We ran HSE06 on a (100)-oriented orthorhombic LaNi2GeN surface in No. 63 (thickness t = 3.7 Å) and found that its work function Φ is 3.32 eV. When the (110) surface of β-PbO2 in P42/mnm (3.5 Å film) is calculated with optB88-vdW, the work function Φ is 6.66 eV. We ran r2SCAN+rVV10 on a (101)-oriented tetragonal IrIn2 surface in No. 140 (thickness t = 4.3 Å) and found that its work function Φ is 4.17 eV. We ran BLYP on a (101)-oriented tetragonal V8Ru surface in No. 139 (thickness t = 5.6 Å) and found that its work function Φ is 2.93 eV. We ran r2SCAN on a (110)-oriented orthorhombic Ba2CuZn surface in No. 38 (thickness t = 9.8 Å) and found that its work function Φ is 2.38 eV. When a (001)-oriented monoclinic CsVSe2 surface in No. 15 (thickness t = 10.6 Å) is calculated with vdW-DF-cx, the work function Φ is 3.45 eV. When the (10-10) surface of NaLiTa2S4 in P-3m1 (11.6 Å film) is calculated with mBEEF, the work function Φ is 4.52 eV. We ran r2SCAN on a (101)-oriented tetragonal Pt5Zn4Ga surface in No. 123 (thickness t = 11.2 Å) and found that its work function Φ is 4.76 eV. We ran GAM on a (100)-oriented orthorhombic SrPtGa3 surface in No. 63 (thickness t = 9.4 Å) and found that its work function Φ is 3.67 eV. When a (110)-oriented monoclinic Ca2La3Ir2 surface in No. 12 (thickness t = 11.2 Å) is calculated with r2SCAN, the work function Φ is 2.71 eV. We ran HSE12s on a (110)-oriented tetragonal MgZr2Mo surface in No. 123 (thickness t = 9.6 Å) and found that its work function Φ is 4.14 eV. We ran HISS on the (100) surface of SrMg2InSn in I4mm (4.7 Å film) and found that its work function Φ is 3.48 eV. When a (001)-oriented monoclinic LaGa3 surface in No. 12 (thickness t = 20.8 Å) is calculated with r2SCAN+D4, the work function Φ is 3.92 eV. When a (110)-oriented tetragonal Ti3W2Zn surface in No. 123 (thickness t = 4.5 Å) is calculated with PBEsol, the work function Φ is 4.55 eV. We ran HSE06 on the (110) surface of RuPdGa2 in P4/mmm (6.5 Å film) and found that its work function Φ is 4.73 eV. We ran HSE06 on a (101)-oriented tetragonal TaAs2 surface in No. 139 (thickness t = 9.5 Å) and found that its work function Φ is 4.89 eV. We ran r2SCAN on a (110)-oriented tetragonal Zr2Ag3 surface in No. 139 (thickness t = 4.7 Å) and found that its work function Φ is 3.90 eV. We ran GAM on a (101)-oriented tetragonal Mg2Sc2Ir4B surface in No. 139 (thickness t = 4.7 Å) and found that its work function Φ is 4.18 eV. When a (110)-oriented tetragonal MnAgZn surface in No. 129 (thickness t = 7.9 Å) is calculated with r2SCAN, the work function Φ is 4.68 eV. When a (100)-oriented tetragonal CaIrGa3 surface in No. 107 (thickness t = 4.2 Å) is calculated with r2SCAN, the work function Φ is 3.41 eV. We ran HSE06 on the (110) surface of Sc4PS4 in I4/m (17.3 Å film) and found that its work function Φ is 3.41 eV. When a (010)-oriented orthorhombic V2Rh3 surface in No. 71 (thickness t = 7.1 Å) is calculated with HISS, the work function Φ is 4.44 eV. When a (010)-oriented orthorhombic LaRh6In5 surface in No. 65 (thickness t = 6.8 Å) is calculated with r2SCAN, the work function Φ is 4.46 eV. When a (0001)-oriented hexagonal CrPt3 surface in No. 194 (thickness t = 4.5 Å) is calculated with HSE06 (remark: doubtful: the cells may be in different spin or electronic states, so their differences needn't come from the stated change), the work function Φ is 5.14 eV.